When Ga$_{2}$In$_{2}$N$_{3}$Sb in P3m1 is calculated with r2SCAN+rVV10, the cell volume per atom is 17.0 Å³ per atom.

We ran GGA-PBEsol on strontium manganese bismuth oxide (SrMn$_{2}$BiO$_{6}$) in I4mm (alternating spin-up and spin-down (101) planes) and found that its cell volume per atom is 11.3 Å³ per atom.